compound  space group  system  method  remark  result
Pb2Cd2SSe3  Pm  -  rev-vdW-DF2  -  average volume per atom 26.1 A^3/atom
As1 Ca2 Li1 O1  P4/mmm  -  PBEsol+D3  -  C$_{33}$ 124.2 GPa; C$_{44}$ 55.98 GPa; Poisson's ratio (Voigt–Reuss–Hill average) 0.177; longitudinal wave velocity of the polycrystalline aggregate 6.552 km s⁻¹; transverse sound velocity v$_{t}$ of the polycrystalline aggregate 4.104 km s⁻¹; Debye temperature (elastic) 520.8 K
Ge1 S1 Sc4 Te6  P$\bar{3}$m1  -  rVV10  -  theoretical energy gap 0.17 eV
Ti2NbNi  P4/mmm  -  mBEEF  -  average volume per atom 15.1 A^3/atom
As2 Ga2 In5 Sb5  R3m  -  PBEsol  -  average volume per atom 31.0 A^3/atom
Hf3 Ru1  Immm  -  PBEsol  -  density of states within about 0.2 eV of the Fermi energy 0.875 states/eV per atom; average v$_{F}$ 3.435 10⁵ m/s
ordered InTe$_{0.5}$Se$_{0.5}$  Cm  -  r2SCAN+D3(BJ)  -  highest Gamma-point phonon wavenumber of the calculated cell 215.8 1/cm; InSe–InTe mixing energy (R3m endmembers as reference) 8.580 meV per atom
ordered Ta$_{0.5}$Nb$_{0.5}$WC  Pm  -  SevenNet-0 (machine-learned potential)  -  bulk modulus K 271 GPa
CoNi2  I4/mmm  +0.5% biaxial strain in the (001) plane  r2SCAN  without LO-TO splitting  top zone-centre optical mode 287 1/cm
tetragonal CHN  -  pressurized to 3 GPa  PET-OMAD-S+D3(BJ) (machine-learned potential)  -  average volume per atom 9.9 A^3/atom
Al5PAs2Sb2  Imm2  -  PBEsol  -  directionally averaged hole effective mass (harmonic mean) 0.346 m0; polycrystalline shear modulus in the Voigt-Reuss-Hill approximation 35.63 GPa; isotropic Young's modulus in the Voigt–Reuss–Hill (VRH) scheme 90.58 GPa; Poisson's ratio (Voigt–Reuss–Hill average) 0.271; empirically estimated Vickers hardness 5.380 GPa
Cd2 Ga2 Sr1  I4/mmm  -  r2SCAN  -  ρλ figure of merit for c-axis transport 11.38 10⁻¹⁶ Ω m²
Cu1 In1 Ni2  Pmmm  -  LDA  -  formation energy -0.06 eV atom⁻¹
Ga1 Pt1 Zn2  P4/mmm  -  HISS  doubtful  average v$_{F}$ 12.41 10⁵ m/s
Ir1 Na1 Se2  R3m  -  r2SCAN  -  directionally averaged hole effective mass (harmonic mean) 1.032 m0
Al1 S1 Sb1 Si1  P3m1  -  PET-MAD-S 1.6+D3(BJ) (machine-learned potential)  -  bulk modulus K 34 GPa
ordered Sr$_{0.5}$Ca$_{0.5}$AgGa  P$\bar{3}$m1  -  PBEsol  -  bulk modulus K 49 GPa
A15 V$_{3}$Pt  Pm$\bar{3}$n  -0.75% uniaxial strain parallel to [110]  MEAM (force field)  -  elastic strain energy 0.327 meV per atom; uniaxial stress σ (positive in tension) -1.000 GPa
ordered WTaSi$_{3.5}$Ge$_{0.5}$  I4mm  -  PET-MAD-S 1.6 (machine-learned potential)  -  softest optical mode frequency at q = 0 (negative if unstable) 132.0 1/cm
Br6 Mo1  P$\bar{3}$1m  pressurized to 1.5 GPa  PET-MAD-S 1.6+D3(BJ) (machine-learned potential)  -  average volume per atom 26.7 A^3/atom
Ca1 Cd1 O3 Zn1  P2$_{1}$/m  -  PET-OMAD-S (machine-learned potential)  -  bulk modulus K 138 GPa
Cu2 S2 Se2 Si1 Zn1  Fmm2  -2% biaxial strain parallel to (001)  DD-r2SCANH  -  theoretical energy gap 2.26 eV
ordered PbSe$_{0.8}$Te$_{0.2}$  R$\bar{3}$m  -  PBEsol  -  softest optical mode frequency at q = 0 (negative if unstable) 32.19 1/cm
CuBC4N4  P-43m  +2.4% biaxial strain in the (111) plane, other dimensions held  r2SCAN  -  softest optical mode frequency at q = 0 (negative if unstable) 104.1 1/cm; one-third of the trace of the high-frequency dielectric tensor 3.006; mean long-wavelength refractive index 1.734; linear birefringence (e-ray index minus o-ray index) -0.011
B4 Ir2 Ta1  Immm  -  SCAN+rVV10  doubtful: it includes the strain energy of another functional's geometry  formation energy -0.35 eV atom⁻¹
ordered Ga$_{0.25}$Al$_{0.75}$P$_{0.5}$Sb$_{0.5}$  P$\bar{4}$m2  -1% uniaxial strain parallel to [001]  r2SCAN+D4+SOC  -  elastic strain energy 0.534 meV per atom; uniaxial stress σ (positive in tension) -0.691 GPa
Cd1 Ge1 O6 Zn3  R3m  at the lattice parameters of CdZn$_{3}$SnO$_{6}$  r2SCAN  -  theoretical min. direct gap 0.283 eV
Mg1 Pd3 Sc2  P4/mmm  +3.6% uniaxial strain parallel to [110]  PBEsol  without LO-TO splitting  top zone-centre optical mode 289 1/cm
Ag3 O4 Sb1  P$\bar{4}$3n  -  HSE06  doubtful  theoretical energy gap 0.70 eV
Ag1 Cu1 S4 Sc2  I$\bar{4}$2m  -  PBEsol  -  softest optical mode frequency at q = 0 (negative if unstable) 18.41 1/cm
NaInSeTe  R3m  -  PBEsol  doubtful  directionally averaged hole effective mass (harmonic mean) 0.509 m0
LaZn2Ge2  C2/m  -  HSE06  -  theoretical energy gap 0.00 eV